- single Ni atom on freestanding graphene with a divacancy whose 4 edge carbons each bind a single H: rev-vdW-DF2 on r2SCAN+rVV10 geometries (remark: the same calculation in r2SCAN+rVV10 missed its lab check) binding energy (at its deepest site, against the free atom, positive if bound) 2.33 eV, energy relative to the free atom (at the transition state for passing through) -1.58 eV, energy relative to an adatom on the pristine sheet (at its deepest site) -0.82 eV, energy relative to an adatom on the pristine sheet (at the transition state for passing through) -0.07 eV
- gas-phase ion-pair dissociation e⁻ + CFClBrI → CFBrI⁺ + Cl⁻ + e⁻: ωB97M-V//ωB97X-D3(BJ) (remark: not checked against measurements) thermochemical threshold energy at 0 K 7.39 eV
- regular Hf-O bond near the interface of HfO2/nitrided SiO2 on Si(001), 1.1 Å into the amorphous SiO2 from interface 2, the first interface of SiO2 with HfO2, total charge 0, reaction: Hf-O + H2O → Hf-OH + H-O: DFT (r2SCAN) (remark: one path at one site in one model; the end is hardly a minimum; no saddle lies above both ends; not checked against measurements) reverse barrier 0.00 eV
- cyclo[CH2CH2CH2CH2CH2CH2] adsorbed on Cu(111): rev-vdW-DF2 (remark: this method missed its lab check) adsorption energy (negative if bound) -0.50 eV, formation energy (against CH4(g) and H2(g)) 3.32 eV
- the reaction Ni(cyclo[C(CHCH3)CHCHCHCH])* → Ni* + cyclo[C(CHCH3)CHCHCHCH]* on Ni/Si-terminated NiSi(111): r2SCAN+rVV10//rev-vdW-DF2 (remark: this method puts whole depositions too far uphill) reaction energy (each species adsorbed separately) 0.54 eV
- initially bare Si0.5Ge0.5(100), with buckled dimers (p(2×2)), after adsorbing 4.9 HF per nm², in-plane supercell area: 1.23 nm2: RPBE//r2SCAN+rVV10 (remark: a rebuilt layer, which a real surface needn't reach; one random arrangement of the alloy; r2SCAN+rVV10 missed its lab check on level shifts) shift of the vacuum level from the unmodified surface (against the potential deep in the slab) 0.50 eV
- F-43m 3C-SiC with 1.56% Sb occupancy of the Si site (7.6×10²⁰ cm⁻³), non-SOC calculation, ordered array of neutral impurities, host at its undoped r2SCAN lattice constants: LAK on r2SCAN geometries (remark: the same calculation in HSE06 missed its lab check) computed change in the band gap on doping (between the host-like band edges) -0.038 eV
- the gas-phase dissociation dmap → (CH3)2NCH2C(O)CH3 + H, parent molecule: 1-dimethylamino-2-propoxyl radical: ωB97M-V//ωB97X-D3(BJ) (remark: not checked against measurements) bond dissociation energy at 0 K 0.60 eV